amorphous In-Zn oxide (In:Zn = 2:1), O atom (bonded to 4 In; 2.99 Å from the defect) at an O vacancy holding one H (charge +1; as H on metal; the missing O was bonded to 4 In and 1 Zn; nearest metals Zn at 2.1 Å, In at 2.3 Å, In at 2.3 Å, In at 2.5 Å and In at 2.7 Å)
functional: DFT-r2SCAN
remark: such values missed their lab check; a learned potential made the glass
NQCC C_Q for ¹⁷O: 2.50 MHz
EFG tensor asymmetry: 0.35

Cu diffusion along the Rh(111)/Si-terminated 3C-SiC(111) coincidence interface, surface cell ratio 4:3, misorientation 30°, ε1 = 0.7% and ε2 = 0.7% in SiC
functional: DFT-PBEsol
remark: the same calculation in r2SCAN missed its lab check; an idealized interface; may depend on the cell's width
Em of the Cu interstitial/interstitialcy along [-101]: 0.74 eV
Em of the Cu interstitial/interstitialcy along [1-21]: 0.74 eV

amorphous CaMgSi2O6, reaction Mg-O + NH3 → Mg-NH2 + H-O of one molecule with one Mg-O bond, at one 1.96 Å bond picked as typical, with the attacked Mg bonded to 4 O, and the leaving O to 1 Si, 1 Mg and 1 Ca at angles of 104° and 127° to the bond
functional: rev-vdW-DF2 on r²SCAN+rVV10 geometries
remark: not checked against measurements; a learned potential made the glass; other bonds change too; the search is unsure in glasses with a metal
energy of the pre-reaction complex relative to the gas-phase molecule and the bare glass: 0.20 eV

a-In2O3, O atom (bonded to 4 In; 4.00 Å from the defect) at interstitial H (charge -1; as a hydroxyl; nearest metals In at 2.5 Å, In at 2.7 Å, In at 2.9 Å, In at 2.9 Å and In at 3.1 Å)
functional: LAK on r²SCAN geometries
remark: such values missed their lab check; a learned potential made the glass; the structure isn't a minimum in HSE06; it may ionize in a larger cell; metals trap two of the electrons, and in HSE06 such forms are almost never as stable as charge +1
NQCC C_Q for ¹⁷O: 2.07 MHz

the reaction CHCCHC* → CHCCH* + C* on Rh(100)
functional: RPBE//rev-vdW-DF2
remark: not checked against measurements
ΔE_rxn (species adsorbed separately): -0.29 eV

beta-Si3N4 (P63/m), P on Si's site next to P on Si's site, net spin 1 μB at charge +1 and 0 μB at charge 0, in a metastable form at charge 0
functional: DD-r²SCAN
remark: one charge is never the lowest (negative U); such barriers missed their lab check, and real ones can be far lower
classical thermal barrier for electron capture from the 1D configuration-coordinate model, starting charge state +1: 1.30 eV
Eb (Marcus), electron capture, q = +1: 0.55 eV
classical hole trapping barrier from configuration-coordinate potential energy curves, defect charge 0 before capture: 1.17 eV
nonradiative hole capture barrier in the Marcus approximation, charge state 0 before capture: 0.79 eV

*RuCl2(CO)3 → *RuCl(CO)3 + *Cl on Ru(0001) predosed with aluminum to 13.8 atoms nm⁻², A = 1.02 nm²
functional: rev-vdW-DF2
r(Ru···Cl) of the scissile bond in the transition structure: 3.29 Å
absolute value of the transition-state imaginary frequency, frozen slab: 32 cm-1
net Bader charge of the adsorbate at the transition state: -2.93 e
zero-point vibrational energy correction to the forward reaction barrier: -0.02 eV

wet-etch intermediate for aqueous cleavage of the Si-O bond in Si(OSiH3)2(CH3)-OSiH3, a cluster model of carbon-doped oxide low-k, by H2F3⁻, 3 further explicit waters, etchant at 1 mol/L, associative path; at this point: adduct
functional: ωB97M-V/SMD//B3LYP-D4
Si(central)–O(leaving) Wiberg index: 0.67
Wiberg bond order of the new Si–F bond: 0.39

α-alumina (R-3c), carbon–nitrogen defect pair (C_{O}–N_{O}), charge +1, C1 symmetry, atom: the defect's N, with 1 C and 3 Al as neighbours
functional: DFT-r2SCAN
remark: the ground state's spin is unsure
on-site force constant along the stiffest axis (all other atoms fixed): 37.3 eV/Å²
on-site force constant along the intermediate principal axis (all other atoms fixed): 21.2 eV/Å²
smallest eigenvalue of the on-site force-constant matrix with all other atoms held fixed: 16.5 eV/Å²

protonolysis reaction RhCl(PF3)2 + (CH3)3CNH2 → Rh((CH3)3CNH)(PF3)2 + HCl in the gas phase
functional: PW6B95-D3(BJ)//ωB97X-D3(BJ)
remark: the same calculation in ωB97M-V missed its lab check on transition metals' reaction enthalpies
enthalpy of reaction at 298 K: 68.7 kJ/mol

Ni interstitial in a-Zn2SiO4, total charge +2, sample mean over the set of cells
functional: DD-PBE0 on r²SCAN geometries
remark: not checked against measurements; a learned potential made the glass
barrier to diffuse 10 Å from its lowest-energy site: 2.56 eV

non-crystalline In–Ga–Zn oxide with [In]:[Ga]:[Zn] = 1:2:1, O atom (bonded to 2 In and 2 Ga; 3.96 Å from the defect) at interstitial H (charge +1; as a hydroxyl; nearest metals Ga at 2.4 Å, Zn at 2.6 Å, Ga at 2.7 Å, Ga at 3.3 Å and In at 3.4 Å)
functional: DFT-r2SCAN
remark: not checked against measurements; a learned potential made the glass; without the cell's charged background, about 0.2 eV higher per unit of positive charge; with the core hole its sign may differ
O 1s binding energy shift without final-state effects, relative to the O average in the defect-free film: 0.28 eV
initial-state ΔBE(O 1s) vs. the same atom without the defect: 0.08 eV